First-principles data

Cu substituting for Li (next to 2 Fe, 4 Li and 4 N) in Li3FeN2 (space group C2/c) (1 in 12) was studied in MACE-MPA-0 (machine-learned potential), where its substitutional energy equals 1.61 eV.
Within PBEsol, substitutional Cu on the Mg site (CuMg) (site 1 of 3) in MgZnO2 (magnesium zinc oxide) (space group P3m1) (1 out of 9) is found to have a total spin magnetic moment of the cell of 0.999 Bohr magnetons and a largest local spin magnetic moment μ_spin of 0.592 Bohr magnetons.
A sheet of antimony trisulfide (space group C2/m) (2-layer-thick film) was studied in HSE06@PBE, where its conduction band minimum below the vacuum level equals 4.58 eV.
Within SevenNet-0 (machine-learned potential), LaY2NbO7 (lanthanum yttrium niobium oxide) (space group Cmcm) is found to have a modulus of rigidity (Hill average) of 69.95 GPa, an aggregate Young's modulus Y (VRH) of 177.2 GPa and a Γ-point frequency of the computational cell's topmost phonon branch of 796.1 cm^-1.